Computed values

α-cristobalite SiO2(101) with 4.9 single silanols per nm², N atom (in C7H12HfN; bonded to 2 C and Hf; accepting an H bond from O) of the adsorbed product of the step O-Hf(C5H5)(NMe2)2* + H2 → O-HfH(C5H5)(NMe2)* + HNMe2 (earlier: HfCp(NMe2)3 binds at O-H and loses NMe2 as HNMe2), coverage 0.61 per nm² by r2SCAN ΔSCF on r2SCAN+rVV10 geometries (remark: its lab check passed, but had no case like this; the product may have lower forms) -> EB(N 1s) (adsorbate-free surface E_vac = 0, calibrated to one experimental line) 403.74 eV
β-Si3N4(0001) with 6.0 NH2 and 6.0 NH per nm², N atom (in C2H11AlHfN3; bonded to 2 H and Hf; accepting an H bond from N) of the adsorbed product of the step Hf-N-H* + AlMe3 → Hf-N-AlMe2* + CH4 (earlier: HfCl4 binds at N-H and loses Cl as HCl, then NH3 replaces the grafted group's Cl with NH2, releasing HCl (three times)), coverage 0.67 per nm² by PBEsol ΔSCF on r2SCAN+rVV10 geometries (remark: its lab check passed, but had no case like this; the product may have lower forms) -> EB(N 1s) (adsorbate-free surface E_vac = 0, calibrated to one experimental line) 400.80 eV, N 1s binding energy shift relative to the substrate peak 0.25 eV